hexagonal Al$_3$IrY$_2$ [No. 194] was studied in DFT-HSE06, where its DOS near E$_F$ (about ±0.4 eV) equals 0.289 states/eV per atom.
A neutral vacant scandium site (VSc) in cubic Zr$_3$ScN [No. 221] (35-atom supercell, referenced to the pure elements) was studied in DFT-r2SCAN, where its ΔE$_f$ equals 2.46 eV.
Ta2Ti5WMo4 [I4/mmm] was studied in DFT-PBEsol, where its ΔH$_f$ equals -0.06 eV/atom.
Within DFT-r2SCAN, a neutral copper-on-yttrium antisite defect (CuY) (next to 2 Cu and 5 Pd) in orthorhombic CuPd$_3$Y$_4$ [No. 25] (32-site supercell) is found to have a DOS near E$_F$ (about ±0.4 eV) of 0.653 states/eV per atom.
Within DFT-HSE06, orthorhombic Au$_2$La(110) [No. 74] (7.8 Å thick) (remark: doubtful: it includes the strain energy of another functional's geometry) is found to have a surface energy per unit area of 0.95 J m⁻².
Within rVV10, a neutral vacant molybdenum site (VMo) (site 3 of 4) in trigonal Mo$_4$S$_7$Te [No. 156] (36-atom supercell, referenced to the pure elements) is found to have a ΔE$_f$ of 5.46 eV.
Oxygen-site nitrogen (NO) (5-fold site) in orthorhombic perovskite potassium niobate (1 in every 24 substituted) was studied in HSEsol (remark: doubtful), where its computed widest band gap in the vicinity of the Fermi level equals 1.694 eV.
Within DFT (LDA), silicon-site lead (PbSi) (site 1 of 8) in rhombohedral GeSi$_8$C [No. 160] (1 in every 32 substituted) is found to have a DOS near E$_F$ (about ±0.4 eV) of 0.107 states/eV per atom.
A neutral cobalt-on-iridium antisite defect (CoIr) (next to 2 Co and 10 Ir) in orthorhombic CoIr$_3$ [No. 47] (supercell of 32 atoms, under iridium-rich conditions) was studied in MACE-MPA-0 (machine-learned potential), where its ΔE$_f$ equals 0.15 eV.
Within HSE06+D3, a sheet of alpha-MgCl2 [R-3m] (1 layer) is found to have an E$_{vac}$ − E$_{CBM}$ of 1.72 eV.
Within HISS, rhombohedral CrRbSe$_2$ [No. 166] is found to have a computed energy gap of 1.88 eV.
Within DFT-r2SCAN, tetragonal Au$_8$Pt$_4$La [No. 139] is found to have a DOS near E$_F$ (about ±0.4 eV) of 0.397 states/eV per atom.
tetragonal Pt$_2$ZrSi$_2$(100) [No. 129] (7.8 Å thick) was studied in optPBE-vdW, where its computed energy gap equals 0.00 eV.
Within TM, rhombohedral Nb$_2$Ta$_3$V$_2$C$_7$ [No. 160] (remark: doubtful: it includes the strain energy of another functional's geometry) is found to have a ΔH$_f$ of -0.63 eV/atom.
Within r2SCAN+D3(BJ), kaliochalcite (KH$_3$Cu$_2$S$_2$O$_{10}$) is found to have a computed widest band gap in the vicinity of the Fermi level of 3.257 eV and a computed gap between the highest occupied and lowest unoccupied levels of 1.192 eV.
YScCSe [R3m] was studied in r2SCAN+rVV10, where its electron effective mass equals 0.30 m_e.
tetragonal Sc$_3$GeN [No. 127] was studied in r2SCAN+SOC (remark: doubtful: it includes the strain energy of another functional's geometry), where its ΔH$_f$ equals -1.32 eV/atom.
Selenium-site chlorine (ClSe) (site 1 of 4) in trigonal Cd$_3$MgSe$_4$ [No. 156] (1 in every 16 substituted) was studied in DFT-r2SCAN, where its unit-cell parameter a equals 4.327 angstrom, its lattice parameter c equals 14.11 angstrom, its doped-site bond distance d$_{avg}$, averaged over the 4 nearest neighbours equals 2.791 angstrom and its lattice volume change on a per-atom basis equals 1.307 %.
Within r2SCAN+SOC, a neutral vacant selenium site (VSe) in monoclinic Y$_4$SiSeS$_2$ [No. 10] (32-atom supercell, referenced to the pure elements) (remark: doubtful: it includes the strain energy of another functional's geometry) is found to have a ΔE$_f$ of 4.55 eV.
Tin-site magnesium (MgSn) in tetragonal SnPd$_5$Ge [No. 123] (1 in every 4 substituted) was studied in DFT-HSE06, where its DOS near E$_F$ (about ±0.4 eV) equals 0.171 states/eV per atom.
Within r2SCAN+D3(BJ)-ATM, gallium-site zinc (ZnGa) in tetragonal gallium(III) sulfide [No. 109] (1 in every 16 substituted) is found to have a computed widest band gap in the vicinity of the Fermi level of 3.036 eV and a computed gap between the highest occupied and lowest unoccupied levels of 0.000 eV. When undoped Ga2S3 (α, monoclinic, Cc) is measured, the optical gap is 3.44 eV.
Germanium-site antimony (SbGe) (site 2 of 3) in rhombohedral Sn$_3$Si$_4$Ge$_7$ [No. 146] (1 in every 14 substituted) was studied in vdW-DF3-opt2 (remark: doubtful: it includes the strain energy of another functional's geometry), where its substitution energy E$_{sub}$ equals 0.60 eV.
Within PBE0, titanium-site niobium (NbTi) in triclinic TiTl$_3$OF$_5$ [No. 1] (1 in every 4 substituted) is found to have a computed widest band gap in the vicinity of the Fermi level of 3.106 eV, a computed gap between the highest occupied and lowest unoccupied levels of 2.236 eV, a total spin moment per cell of 1 Bohr magnetons and a highest spin moment of any atom of 0.496 Bohr magnetons.
Within AM05, aluminum-site indium (InAl) in tetragonal AlGa$_4$Fe [No. 140] (1 in every 4 substituted) (remark: doubtful: it includes the strain energy of another functional's geometry) is found to have a substitution energy E$_{sub}$ of 0.87 eV.